Task: estimate the SG4 result for TiTaW₆ (#38).
Answer: average DOS within approximately ±0.2 eV of the Fermi level 0.603 states/eV per atom